## MnV3O6 in P1
r²SCAN+U results
largest atomic moment: 4.07 μB
magnetisation: 0.00 T
lead of parallel spins over the best other order: -15 meV per magnetic atom

## Cs2CrPS5 in P21/m
r²SCAN+rVV10 results
largest atomic moment: 2.68 μB
magnetisation: 0.00 T
lead of parallel spins over the best other order: -5 meV per magnetic atom

## NaNiMnO4 in P21/m
r2SCAN results
largest atomic moment: 2.48 μB
magnetisation: 0.30 T
lead of parallel spins over the best other order: -49 meV per magnetic atom

## Tl2MnCr2O6 in P21/c
r²SCAN+rVV10 results
remark: the magnetic order is undecided
largest atomic moment: 2.54 μB
magnetisation: 0.00 T
lead of parallel spins over the best other order: -26 meV per magnetic atom

## LuMoI2Cl4 in Pmma
r²SCAN+U results
largest atomic moment: 2.18 μB
magnetisation: 0.00 T
lead of parallel spins over the best other order: -88 meV per magnetic atom

## Na10Mn13P12 in Pmm2
r2SCAN results
remark: the magnetic order is undecided
largest atomic moment: 4.18 μB
magnetisation: 0.09 T
lead of parallel spins over the best other order: -498 meV per magnetic atom

## NpRh2As2 in I4/mmm
PBE results
largest atomic moment: 3.72 μB
magnetisation: 0.00 T
size of the spin polarisation at Fermi level: 0.0 %
lead of parallel spins over the best other order: -70 meV per magnetic atom

## Ba2PaMoO6 in Fm-3m
r²SCAN+U results
largest atomic moment: 1.69 μB
magnetisation: 0.00 T
lead of parallel spins over the best other order: -21 meV per magnetic atom

## Cr3B4 in Immm
r2SCAN results
largest atomic moment: 1.05 μB
magnetisation: 0.00 T
size of the spin polarisation at Fermi level: 0.0 %
lead of parallel spins over the best other order: -5 meV per magnetic atom

## TlCr3V2Se8 in C2/m
r2SCAN results
remark: the magnetic order is undecided
largest atomic moment: 2.94 μB
magnetisation: 0.27 T
size of the spin polarisation at Fermi level: 100 %
lead of parallel spins over the best other order: -2 meV per magnetic atom

## MgCr2S4 in Fd-3m
r²SCAN+rVV10 results
largest atomic moment: 2.79 μB
magnetisation: 0.54 T

## TiV3 in P4/mmm
PBE results
largest atomic moment: 0.64 μB
magnetisation: 0.00 T
size of the spin polarisation at Fermi level: 0.0 %
lead of parallel spins over the best other order: -5 meV per magnetic atom

## NbMnAs in P-62m
PBE results
largest atomic moment: 2.21 μB
size of the spin polarisation at Fermi level: 6 %

## MnI2 in Pna21
r²SCAN+U+rVV10 results
largest atomic moment: 4.50 μB
magnetisation: 0.00 T
lead of parallel spins over the best other order: -30.7 meV per magnetic atom
experiment: MnI2 (trigonal, P-3m1): ordered moment = 4.6 μB (for Mn, 1.3 K)

## U5N4Te3 in P4/mmm
PBE results
largest atomic moment: 3.00 μB
magnetisation: 0.57 T
size of the spin polarisation at Fermi level: 98 %
lead of parallel spins over the best other order: 17 meV per magnetic atom

## YFe4Pt2 in P42/mnm
r2SCAN results
largest atomic moment: 3.07 μB
magnetisation: 1.27 T
size of the spin polarisation at Fermi level: 19 %
lead of parallel spins over the best other order: 119 meV per magnetic atom

## MnCo in P4/mmm
PBE results
largest atomic moment: 2.43 μB
magnetisation: 0.00 T
size of the spin polarisation at Fermi level: 0.0 %
lead of parallel spins over the best other order: -262 meV per magnetic atom

## LiCoCl2 in R-3m
r²SCAN+rVV10 results
largest atomic moment: 1.86 μB
magnetisation: 0.00 T
lead of parallel spins over the best other order: -3 meV per magnetic atom

## Y7CoI12 in R-3
r²SCAN+U+rVV10 results
remark: the magnetic order is undecided
largest atomic moment: 1.39 μB
magnetisation: 0.00 T
lead of parallel spins over the best other order: 0.0 meV per magnetic atom

## Ba2MnFeO5 in Cc
r2SCAN results
largest atomic moment: 3.59 μB
magnetisation: 0.00 T
lead of parallel spins over the best other order: -107.2 meV per magnetic atom

## Mn2FeSi in I-4m2
r2SCAN results
largest atomic moment: 3.18 μB
magnetisation: 0.30 T
size of the spin polarisation at Fermi level: 18 %
lead of parallel spins over the best other order: -136 meV per magnetic atom

## Co3Pt in R-3m
r2SCAN results
largest atomic moment: 2.06 μB
magnetisation: 1.47 T
size of the spin polarisation at Fermi level: 58 %
lead of parallel spins over the best other order: 101 meV per magnetic atom
experiment: Co3Pt (hexagonal, P63/mmc): saturation magnetisation = 1.382 T

## MnIrP in P4/nmm
r²SCAN+rVV10 results
largest atomic moment: 3.56 μB
magnetisation: 0.00 T
size of the spin polarisation at Fermi level: 0.0 %
lead of parallel spins over the best other order: -8 meV per magnetic atom

## Ca3Fe4TiO12 in Cm
r2SCAN results
remark: the magnetic order is undecided
largest atomic moment: 3.38 μB
magnetisation: 0.00 T
size of the spin polarisation at Fermi level: 0.0 %